Computed values

r2SCAN meta-GGA run on GeBr2 (Fd-3m) finished: heat of formation = -0.6 eV/atom
r2SCAN meta-GGA run on Sm2Au9Al14 intermetallic (I4/mmm) finished: heat of formation = -0.6 eV/atom
r²SCAN+U run on LaThMo2O7 (lanthanum thorium molybdenum oxide) (Imma) finished: rigidity modulus = 85 GPa, Young's modulus of elasticity = 222 GPa
r2SCAN meta-GGA run on Sr3Ca5Mn8O24 (strontium calcium manganese oxide) (Pmc2_1), (010)-oriented surface finished: E_surf = 1.3 J m-2
r²SCAN+rVV10 run on CdTe (cadmium telluride) (Pnma), (010)-oriented surface finished: E_surf = 0.3 J m-2
r²SCAN+rVV10 run on SrGa2Se4 (I422) finished: rigidity modulus = 23 GPa, Young's modulus of elasticity = 57 GPa
r2SCAN meta-GGA run on Ta3C (tantalum carbide) (C2/m) finished: magnetic moment = 0.0 μ_B/atom
r2SCAN meta-GGA run on VCu intermetallic (Cmmm) finished: heat of formation = 0.0 eV/atom
r²SCAN+U run on AlV2O5 (aluminum vanadium oxide) (C2/c) finished: maximum magnetic moment on an individual atom = 1.37 μ_B, μ_0M_s = 0.00 T, FM stabilisation energy against the most favourable competing order = -7 meV per magnetic atom
r2SCAN meta-GGA run on Na4CdOF4 (P4_2/m) finished: average volume per atom = 12 A^3/atom
HSE06 hybrid DFT run on Ba2VWO6 (barium vanadium tungsten oxide) (Fm-3m) finished: calculated electronic band gap = 1.4 eV
r²SCAN+rVV10 run on Ca2Bi2(PO4)3Cl (P1) finished: heat of formation = -2.5 eV/atom